{"formula": "As1 Ba1 Ni1 O6 Sr1", "sg": "F-43m", "case": "+2% uniaxial strain along [001]", "xc": "LDA", "remark": "doubtful", "DOS within ~0.2 eV of EF [states/eV per atom]": 0.487}
{"formula": "fcc Li", "xc": "SCAN", "DOS within ~0.2 eV of EF [states/eV per atom]": 0.470, "mean carrier speed at the Fermi energy [10⁵ m/s]": 8.493}
{"formula": "Li3 Pd1", "sg": "Pm-3m", "xc": "PBE", "DOS within ~0.2 eV of EF [states/eV per atom]": 0.326}
{"formula": "PbGe7", "sg": "P3m1", "xc": "AM05+SOC", "DOS within ~0.2 eV of EF [states/eV per atom]": 0.146}
{"formula": "Al2 Fe1 Mn1 Sn2", "sg": "P-4m2", "case": "-1.2% biaxial strain in the (001) plane", "xc": "r²SCAN+rVV10", "DOS within ~0.2 eV of EF [states/eV per atom]": 0.515, "electron spin polarization in an energy window around EF [%]": -28.34, "highest spin magnetic moment among all atomic sites [μB]": 2.956}
{"formula": "Pt2GeSi", "sg": "Pmc21", "case": "+1% biaxial strain in the (001) plane", "xc": "PBE", "DOS within ~0.2 eV of EF [states/eV per atom]": 0.254, "strain energy [meV atom⁻¹]": 2.265, "average in-plane stress (tensile positive) [GPa]": 2.186}
{"formula": "rock-salt YBi", "xc": "r²SCAN+SOC", "DOS within ~0.2 eV of EF [states/eV per atom]": 0.139, "G_Hill [GPa]": 35.92, "Young's modulus E in the Hill approximation [GPa]": 89.52, "elastic constant C11 [GPa]": 138.1, "elastic constant C12 [GPa]": 19.14, "elastic constant C44 [GPa]": 25.31}
{"formula": "Zr3TiSi4", "sg": "Pm", "case": "-2% uniaxial strain along [010]", "xc": "r²SCAN", "DOS within ~0.2 eV of EF [states/eV per atom]": 0.269, "strain energy [meV atom⁻¹]": 4.510, "longitudinal stress in uniaxial tension (+) or compression (−) [GPa]": -4.173}
{"formula": "Ge2 Ni1 Pd1", "sg": "Pmc21", "xc": "LDA", "DOS within ~0.2 eV of EF [states/eV per atom]": 0.302}
{"formula": "Hf1 N2 W1", "sg": "P4/mmm", "xc": "AM05", "DOS within ~0.2 eV of EF [states/eV per atom]": 0.496, "mean carrier speed at the Fermi energy [10⁵ m/s]": 6.232}
{"formula": "Au1 Pd1 Sn8", "sg": "C222", "case": "-1.5% biaxial strain in the (100) plane", "xc": "PBE", "remark": "doubtful", "DOS within ~0.2 eV of EF [states/eV per atom]": 0.423, "strain energy [meV atom⁻¹]": 2.813}
{"formula": "B1 GeC", "case": "-1.5% biaxial strain in the (001) plane", "xc": "PBEsol", "DOS within ~0.2 eV of EF [states/eV per atom]": 0.410, "mean carrier speed at the Fermi energy [10⁵ m/s]": 6.827, "strain energy [meV atom⁻¹]": 4.708, "average in-plane stress (tensile positive) [GPa]": -4.811}
{"formula": "Sc3La", "sg": "Fm-3m", "xc": "PBE", "DOS within ~0.2 eV of EF [states/eV per atom]": 1.647, "mean carrier speed at the Fermi energy [10⁵ m/s]": 2.325, "G_Hill [GPa]": 17.13, "Young's modulus E in the Hill approximation [GPa]": 45.70, "elastic constant C11 [GPa]": 50.40, "elastic constant C12 [GPa]": 43.61}
{"formula": "N1 Ta1 Ti1", "sg": "P4/nmm", "case": "-1% biaxial strain in the (100) plane", "xc": "PBEsol", "DOS within ~0.2 eV of EF [states/eV per atom]": 0.988}
{"formula": "Nb4AsP3", "sg": "Pmm2", "case": "+2% biaxial strain in the (001) plane", "xc": "SCAN", "DOS within ~0.2 eV of EF [states/eV per atom]": 0.133}
{"formula": "Pt1 Zn1", "sg": "P63/mmc", "case": "on the lattice of PtSn", "xc": "LDA", "remark": "doubtful", "DOS within ~0.2 eV of EF [states/eV per atom]": 0.365}